First-principles data

| compound | symmetry | case | theory | remark | result |
|---|---|---|---|---|---|
| ordered CsCl₀.₅Br₀.₅ | R3̄m, rhombohedral | - | DFT (PBEsol) | - | elastic modulus C33 18.09 GPa; elastic modulus C44 10.37 GPa; Poisson's ratio (Hill) 0.303; longitudinal wave velocity of the polycrystalline aggregate 2.456 km s⁻¹; shear sound speed (polycrystalline) 1.306 km s⁻¹; Debye temperature ΘD from the average sound velocity 123.3 K |
| t-ZrO₂ | - | under uniaxial strain of +2.4% in the [110] direction | DFT (r2SCAN) | doubtful | directionally averaged hole effective mass (harmonic mean) 1.401 mₑ |
| In2BAlAs4 | P3m1 | - | DFT (PBEsol) | - | calculated E_gap 0.00 eV |
| Fe-Co-Cu compound FeCoCu | P3m1, trigonal | - | MACE-MPA-0 (machine-learned potential) | - | atomic volume 11.7 Å3/atom |
| titanium tantalum vanadium silicide TiTaVSi₆ | P2, monoclinic | - | DFT (LDA) | - | calculated E_gap 0.00 eV |
| Eu-Ag-In compound EuAg₆In₆ | Immm, orthorhombic | - | PBE+U | - | ΔHf -0.18 eV/atom |
| Pd-Co compound PdCo₃ | Cmmm, orthorhombic | - | MACE-MPA-0 (machine-learned potential) | - | atomic volume 12.2 Å3/atom |
| SnGe₂S₃ | Cm, monoclinic | - | DFT (LDA) | without LO-TO splitting | highest phonon wavenumber at q = 0 (without LO–TO splitting) 234 cm-1 |
| eta-AuSn₄ | Ccce, orthorhombic | (010) in-plane biaxial strain of +0.8% | DFT (PBE) | - | first-shell Sn bond distance (max.) 3.089 Å; strain component in the direction normal to (010) -1.155 % |
| ordered Cd₀.₂Mg₀.₈S | R3m, rhombohedral | - | PBE0 | - | calculated smallest valence-to-conduction band gap at the same k-point 4.058 eV |
| BiSbTe₃ | R3m, rhombohedral | - | r2SCAN+D3(BJ) | - | calculated E_gap 0.47 eV |
| titanium tantalum niobium nitride TiTa₂NbN₄ | P2/m, monoclinic | P = 1.5 GPa | DFT (r2SCAN) | - | DOS within ~0.2 eV of EF 0.423 states/eV per atom |